Simulation summary

| Formula | Space group | Case | Theory | Remark | Result |
|---|---|---|---|---|---|
| vitreous Si₂N₂O | - | reaction Si-O + NH3 → Si-NH2 + H-O of one molecule with one Si-O bond, one site picked for a low-lying TS, d(Si–O) = 1.63 Å, ∠Si–O–Si = 120°, attacked Si bound to 3 O + 1 N, leaving O to 2 Si | PBE0-D3(BJ) on r2SCAN+rVV10 geometries | a learned potential made the glass; the attacked bond doesn't fully break | calculated electronic gap of the cell at k = 0 in the transition state (TS) 6.00 eV; calculated zone-centre energy gap of the cell at the product geometry 5.99 eV |
| amorphous oxide with a metal composition of In:Ga:Zn = 2:1:3 | - | Zn atom (bonded to 4 O; to 5 O without the defect; 2.25 Å from the defect) at interstitial H (charge +1; as a hydroxyl; nearest metals Zn at 2.3 Å, Zn at 2.3 Å, Zn at 2.7 Å, Zn at 2.7 Å and Ga at 2.8 Å) | LAK on r2SCAN geometries | such values missed their lab check; a learned potential made the glass | ⁶⁷Zn NQCC (C_Q) 18.2 MHz |
| gas-phase dissociative electron attachment e⁻ + MoCp2(OMe)2 → MoCp2(OMe)⁻ + OCH3 | - | - | B2GP-PLYP-D3(BJ)//ωB97X-D3(BJ) | not checked against measurements | thermochemical threshold E_th(0 K) 1.59 eV |
| ferroelectric orthorhombic ZrO₂ | - | Fᵢ, optimal growth conditions for doping, F at -2.82 eV on a chemical-potential scale where the pure element is 0 | r2SCAN with HSE06 band edges | a lower state may be missing; the guest may have taken a host atom's site; not checked against measurements | energy of formation for net charge +1 with the electron chemical potential at the VBM 0.45 eV |
| parallel bilayer of GaS on H-MoTe2 with its upper layer shifted 5/6 of the cell's long diagonal from AbA AbbA stacking | - | sites lettered from the bottom, anions in capitals, strained to a common lattice, AbA BccB is at 1/3 | r2SCAN+rVV10 | not checked against measurements | energy relative to AbA BccB stacking 46.94 meV per unit cell; distance from the top atomic plane of the lower layer to the bottom atomic plane of the upper layer 3.776 Å; potential step (top vacuum minus bottom vacuum) 31.3 mV |
| H-covered Si(001)-2×1 | - | reaction SiHCl(g) + H* → SiH2Cl* (insertion in a surface bond) at a surface Ge atom next to Si, 2.36 nm² cell | transition-state theory on ωB97M-V//r2SCAN+rVV10 with a CCSD(T) cluster correction | not checked against measurements; a lower path may exist | log₁₀ of the first-order rate constant for reaction from the adsorbed state, in s⁻¹, at 800 °C 11.0; log₁₀ of the first-order rate constant for reaction from the adsorbed state, in s⁻¹, at 1000 °C 11.3 |
| CoSi₂ | Fm3̄m | vacancies created by randomly removing Co atoms, 12.1 defects per 100 lattice sites, i.e. 36% of the Co sublattice, static lattice, directionally averaged | LDA + Kubo-Greenwood on PBEsol geometries | not checked against measurements | residual resistivity ρ_0 98.0 μΩ cm; ρ_res/c (c = defect concentration) 8.1 μΩ cm per % of sites |
| rutile SnO₂ | P4₂/mnm | Feᵢ | DD-RSH-CAM | a lower state may be missing; less sure for a partly filled d or f shell; the host's gap may be too wide; this method missed its lab check | (+3/+2) level relative to the valence band maximum 2.84 eV; (+3/+2) level's depth below the conduction band minimum 1.30 eV |
| (Ca, Zr)-codoped w-AlN with Ca on 8.33% and Zr on 8.33% of cation sites | - | no applied stress, one SQS realization with cell contents Al₄₀Ca₄Zr₄N₄₈ | DFT-LDA | - | longitudinal acoustic velocity along c (open circuit) 9.30 km s⁻¹ |
| amorphous Si₃N₄ with surface densities of 4.3 NH₂ and 4.3 NH per nm² | - | reaction PhCOOH → C7H5O2* + H* (by O-H scission, opening one of the surface's Si-N bonds; PhCOOH = benzoic acid), supercell area of 1.16 nm² | r2SCAN+rVV10 | not checked against measurements; its edge-sharing tetrahedra may be unusually reactive; one patch of a glass that a learned potential made; the slab has a lower form | reaction energy from the separated reactants to the adsorbed products -1.40 eV |
| the aqueous cleavage of the Si-F bond of SiF3-F by H3PO4 | - | 3 further explicit waters, etchant at 1 mol/L, associative path | r2SCAN-D4/SMD//B3LYP-D4 | this method missed its lab check; the change with temperature is unreliable | log10 of the per-bond transition state theory rate in s⁻¹ at 80 °C in 1 M etchant 4.7; log10 of the per-bond transition state theory rate in s⁻¹ at 160 °C in 1 M etchant 5.7 |
| NbAl3 | I4/mmm | O trapped at a vacancy of Al, the lowest of the inequivalent Al sites, O next to 4 Al and 1 Nb | r2SCAN+rVV10 on rescaled r2SCAN geometries | not checked against measurements; includes the vacancy's move to another kind of site | binding energy of interstitial oxygen to the vacancy excluding ZPE (positive for attraction) 0.61 eV; E_b(O–vacancy) for interstitial O (positive = bound, incl. r²SCAN ZPE) 0.60 eV |
| hydroxylated wurtzite ZnO(0001), with 5.6 bridging OH per nm² | - | surface Zn atom (bonded to 4 O; 1.2 Å below the adsorbate-free surface's top heavy atom; one of 3 alike) beside the adsorbed product of the step O-H* + GaMe3 → O-GaMe2* + CH4, coverage 0.92 per nm² | PBEsol ΔSCF on r2SCAN+rVV10 geometries | its lab check passed, but had no case like this; the slab has an unscreened polarization field; the slab's own field lowers the top's lines by roughly 0.2 eV against the substrate's; the product may have lower forms | ΔBE(Zn 2p3/2) vs. the substrate peak 0.50 eV |
| perovskite SrTiO₃:Y,Al (1 Y_Sr + 1 Al_Ti per 8 f.u.) | - | monodomain at 0 K and constant strain, one unstressed quasi-random configuration, SG P1, pseudocubic lattice parameters a ≤ b ≤ c | GGA-PBEsol | the same calculation in r2SCAN+rVV10 missed its lab check; the cell is polar, so this may be a frozen ferroelectric's response; omits the quantum motion that keeps real SrTiO3 non-polar | a-axis relative permittivity between −1 and +1 MV/cm 142; field-induced polarization along a at 1 MV/cm (stiffer sense) 9.36 μC/cm²; a-axis stored energy density U at 1 MV/cm for the stiffer polarity 4.02 J/cm³; field-induced polarization along a at 1 MV/cm (softer sense) 15.56 μC/cm²; volumetric energy density on charging to 1 MV cm⁻¹ in the dielectrically softer sense along a 5.84 J/cm³ |
| Be-doped m-HfO₂ (P21/c), 3.12 cat% Be, with 1.56% compensating O vacancies | - | film constrained in plane to the (111) net of the polar phase, biaxially strained by 0%, own lowest-energy orientation, alloy modeled by one Hf₃₁BeO₆₃ SQS | r2SCAN+rVV10 | the monoclinic phase is strongly distorted | mean BEC of Be 1.99 e; mean BEC of Hf 5.16 e; mean BEC of O -2.57 e |
| wurtzite AlN with B on 8.33% of the cation sites, with the dopants confined to every second basal plane | - | stress-free, Al44B4N48 cell | r²SCAN | the same calculation in r2SCAN+rVV10 missed its lab check | thickness-extensional coupling factor squared, k_t² 5.7 % |